Calculated properties

Within PBEsol ΔSCF on r2SCAN geometries, Y incorporated on the Ge sublattice complexed with interstitial H in hexagonal germania (charge 0, atom: O with 1 Ge at 1.71 Å and 1 Y at 2.07 Å, 2.1 Å from the defect) (remark: such values missed their lab check) is found to have an O 1s XPS chemical shift relative to the defect-free host of -1.47 eV.
Within LC-ωPBE-D3(BJ)/SMD//B3LYP-D4, the aqueous cleavage of the Ge-Si bond of GeH2F-SiH3 (a cluster model of SiGe) by HF2⁻ (3 further explicit waters, etchant at 1 mol/L, associative path) (remark: this method missed its lab check; the change with temperature is unreliable; rough, as its top isn't a saddle; ωB97M-V's barriers for Ge and SiGe are far above those from measured etch rates) is found to have a decadic logarithm of the Eyring–Polanyi rate per bond in s⁻¹ at 80 °C with etchant at 1 mol dm⁻³ of -13.3.
Within ωB97X-D3(BJ), the gas-phase abstraction Sc(Me-amd)Cp2 + H → Sc(CH3NC(CH3)NCH2)Cp2 + H2 (Me-amd: N,N'-dimethylacetamidinate) is found to have a Δ_rS(298 K, 1 bar) of 8.3 J/(mol K) and a ZPE correction to ΔH_rxn of -8.4 kJ mol⁻¹.
Within transition-state theory on RPBE-D3(0) on r2SCAN+rVV10 geometries, one Se atom on free-standing monolayer h-BN with a four-atom hole (one N and its three neighbours) whose 6 rim atoms are replaced by O (remark: not checked against measurements; the atom probably desorbs more easily than it passes; rough, by a factor of ten or more; no tunnelling) is found to have a log10 of the rate constant in s⁻¹ for crossing the barrier through the sheet from the landing site at 25 °C of -17.8 and a log10 of the rate constant in s⁻¹ for crossing the barrier through the sheet from the landing site at 400 °C of -1.6.